HfZr5TiN7 (hafnium zirconium titanium nitride) (Cm), Cl incorporated on the N sublattice (site 2 of 7), 1 in every 21 substituted by rev-vdW-DF2 (remark: doubtful: it includes the strain energy of another functional's geometry) → substitution energy 2.89 eV
orthorhombic PtSi (Pnma), Ag substituting for Si, 1 in 16 by HSE → substitution energy 0.61 eV
Ca2YCu4Ge4 (calcium yttrium copper germanide) (C2/m), Hf incorporated on the Ca sublattice, 1 in every 6 substituted by HSE → substitution energy -0.65 eV
Ba-Zn-Al compound BaZn3Al4 (P4/mmm), Ge incorporated on the Al sublattice, 1 in every 16 substituted by GGA-PBEsol (remark: doubtful) → substitution energy -0.04 eV
HfZr5N6 (hafnium zirconium nitride) (P-6m2), Pb incorporated on the Zr sublattice (site 1 of 3), 1 in every 20 substituted by r²SCAN → substitution energy 7.10 eV
CaNiF6 (calcium nickel fluoride) (R-3), Cl incorporated on the F sublattice, 1 in every 24 substituted by WC (remark: doubtful: it includes the strain energy of another functional's geometry) → substitution energy 1.73 eV
ordered In0.625Al0.375N (Pm), S incorporated on the N sublattice (site 1 of 6), 1 in every 16 substituted by LDA (remark: doubtful: it includes the strain energy of another functional's geometry) → substitution energy 1.50 eV
Li2NbO3 (C2/m), In substituting for Nb, 1 in 6 by r²SCAN+D3(BJ) → substitution energy 2.67 eV
ordered TiW0.5Mo0.5Te4 (Pmm2), Ta incorporated on the Mo sublattice, 1 in every 4 substituted by rVV10 → substitution energy -0.35 eV
Au-Ag-Cu-Sn compound Au4AgCu2Sn5 (P3m1), Pt incorporated on the Au sublattice (site 2 of 4), 1 in every 12 substituted by GGA-PBEsol → substitution energy -0.74 eV
Nb-V compound NbV2 (Fd-3m), Ti incorporated on the Nb sublattice, 1 in every 8 substituted by GGA-PBEsol → substitution energy 0.31 eV
Mg-Pt-In compound MgPt2In (P4/mmm), Pb incorporated on the In sublattice, 1 in every 8 substituted by r²SCAN → substitution energy 1.45 eV
K3SeO4F (I4/mcm), Cl substituting for F, 1 in 4 by LDA (remark: doubtful: it includes the strain energy of another functional's geometry) → substitution energy 1.84 eV
Nb5Se4 (niobium selenide) (I4/m), Ca incorporated on the Nb sublattice (12-fold site), 1 in every 15 substituted by r²SCAN+rVV10 → substitution energy 1.30 eV
ordered ZnS0.25Se0.75 (P-43m), Cl incorporated on the S sublattice, 1 in every 4 substituted by vdW-DF (remark: doubtful: it includes the strain energy of another functional's geometry) → substitution energy 0.97 eV
Sc4BBr3Cl2 (P-1), Se incorporated on the Br sublattice (site 1 of 2), 1 in every 9 substituted by r²SCAN+SOC (remark: doubtful: it includes the strain energy of another functional's geometry) → substitution energy 0.13 eV